Computed values

Calculations on orthorhombic SiCO4 [No. 20] with PBEsol yield an atomic volume of 10.2 Å³ per atom.

With LDA, we obtain for tetragonal Sc2YN3 [No. 139] (+0.8% biaxial strain in the (001) plane) a calculated band gap E_g of 0.00 eV.

Calculations on TaWS4 [Cm] (+3.6% uniaxial strain along [100], other dimensions held) with PBE+D3(BJ) yield an average distance from each atom to its closest neighbor of 2.431 angstrom, a shortest W nearest-neighbour distance of 2.410 angstrom and a first-shell W bond distance (max.) of 2.430 angstrom.

Calculations on hexagonal manganese telluride [No. 194] (+3.6% biaxial strain in the (0001) plane) with MACE-MPA-0 (machine-learned potential) yield an E_strain of 13.15 meV/atom and an avg. in-plane stress (+ = tension) of 2.389 GPa.

Calculations on monoclinic HZO [No. 7] (+1.5% biaxial strain in the (100) plane) with PBE yield an E_strain of 5.874 meV/atom and an avg. in-plane stress (+ = tension) of 5.435 GPa.

With PBEsol, we obtain for orthorhombic zirconium monogermanide [No. 63] (remark: doubtful: it includes the strain energy of another functional's geometry) a formation energy of -0.60 eV per atom.

Calculations on tetragonal SnWO5 [No. 107] with PBE0@PBE yield a calculated minimum direct band gap of 4.914 eV.

Calculations on tetragonal Ag2InSb [No. 123] with PBEsol yield a formation energy of 0.08 eV per atom.